Computed values

formula & symmetry & system & functional & V/N [Å³/atom] \\
\hline
CaGa2 & P63/mmc & +2% biaxial strain in the (0001) plane & optB88-vdW & 22.1 \\
monoclinic Y$_{6}$ScInN$_{8}$ & C2/m, no. 12 & +1.5% [001] uniaxial strain & PET-OMat-S (machine-learned potential) & 14.2 \\